Simulation summary

An F atom (bonded to Si, and to Mg of the surface; one of 4 alike) of intact adsorbed SiF4 on bare MgO(100) surface (at a coverage of 0.71/nm²) was studied in HSE06 ΔSCF on r2SCAN+rVV10 geometries (remark: not checked against measurements), where its ΔE<sub>B</sub>(F 1s) relative to Si-bonded F in SiF<sub>4</sub> gas equals -3.45 eV. Within r2SCAN ΔSCF on r2SCAN+rVV10 geometries, an F atom (bonded to S; one of 2 alike) of intact adsorbed SF4 on bare Rh(111) (coverage 1.01 per nm²) (remark: not checked against measurements) is found to have a F 1s CLS w.r.t. S-bound F in SF<sub>4</sub>(g) (heavy-neighbour distance 1.56 Å, adsorbate-free surface WF added) of -5.17 eV, an initial-state part of the F 1s shift (relative to F bonded to S in gaseous SF4, 1.56 Å from its heavy neighbour, after adding the adsorbate-free surface's work function) of -1.69 eV and a final-state (screening) part of the F 1s shift (relative to F bonded to S in gaseous SF4, 1.56 Å from its heavy neighbour, after adding the adsorbate-free surface's work function) of -3.48 eV. An F atom (in C5HF6O2; bonded to C; one of 6 alike) of reacted hexafluoroacetylacetone (enol) (split into C5HF6O2 (on In and Zn) and H (on O)) on clean amorphous InGaZnO<sub>4</sub> (at a coverage of 0.86/nm²) was studied in PBEsol ΔSCF on r2SCAN+rVV10 geometries (remark: not checked against measurements; one small patch, and a learned potential made the glass; other products may be lower), where its F 1s core-electron binding energy (CEBE) shift referenced to an isolated Hhfac molecule (F attached to C, 1.35 Å from the adjacent heavy atom) equals -0.77 eV. An F atom (bonded to Zr; accepting an H bond from O; one of 3 alike) of intact adsorbed ZrF4 on surface-hydroxylated (0001) α-Al<sub>2</sub>O<sub>3</sub> (areal density of bridging OH = 15.3 nm⁻²) (at a coverage of 0.73/nm²) was studied in PBEsol ΔSCF on r2SCAN+rVV10 geometries (remark: not checked against measurements), where its ΔE<sub>B</sub>(F 1s) relative to Zr-bonded F in ZrF<sub>4</sub> gas equals -4.09 eV. An F atom (bonded to 3 Mo of the surface; one of 3 alike) of reacted ClF3 (split into Cl (on Mo) and 3 × F (on Mo)) on clean Mo(110) (at a coverage of 0.89/nm²) was studied in PBEsol ΔSCF on r2SCAN+rVV10 geometries (remark: not checked against measurements; other products may be lower), where its F 1s binding energy plus the adsorbate-free surface's work function, minus the mean 1s binding energy of the inequivalent F atoms bonded to Cl in gaseous ClF<sub>3</sub> equals -3.71 eV. Within r2SCAN ΔSCF on r2SCAN+rVV10 geometries, an F atom (in FXe; bonded to Xe) of reacted XeF2 (split into CH3FXe (with CH3 from the slab, with no bond to the surface) and F (on Si)) on α-cristobalite-type SiO<sub>2</sub>(101) with 4.9 CH<sub>3</sub>/nm² attached to surface silicon atoms (at a coverage of 0.61/nm²) (remark: not checked against measurements; other products may be lower) is found to have a ΔE<sub>B</sub>(F 1s) relative to Xe-bonded F in XeF<sub>2</sub> gas of -4.23 eV, an initial-state contribution to the F 1s core-level shift relative to F bonded to Xe in gas-phase XeF<sub>2</sub> of -3.22 eV and a core-hole screening part of the F 1s CLS relative to F bonded to Xe in an isolated XeF<sub>2</sub> molecule of -1.01 eV. F<sub>i</sub> in zinc blende SiGe (an ordered alloy, charge +1, atom: F with 1 Si at 1.69 Å and 1 Ge at 1.97 Å, part of the defect) was studied in PBEsol ΔSCF on r2SCAN geometries (remark: such values missed their lab check, which had only other elements; metastable, as the same atoms form a lower defect; one k-point can split like atoms by about 0.3 eV), where its F 1s core-level binding energy shift relative to interstitial F in charge state -1 equals 3.15 eV. An F atom (in CHF2; bonded to C; one of 2 alike) of reacted CF2 (turned into CHF2 (with H from the slab, on Ru)) on 1 ML H(fcc)/Ru(0001) (at a coverage of 0.99/nm²) was studied in RPBE ΔSCF on r2SCAN+rVV10 geometries (remark: not checked against measurements; other products may be lower), where its F 1s binding energy shift relative to F bonded to C in gas-phase CF<sub>2</sub> (work function of the adsorbate-free surface added) equals -4.87 eV.